Calculated properties

Calculations on GeO6SiZr [P2] with MACE-MPA-0 (machine-learned potential) (remark: doubtful: the cell and its end members may not have kept one structure) yield an E_mix (ref. ZrSi2O6 and ZrGe2O6, both C222) of 9.909 meV atom⁻¹.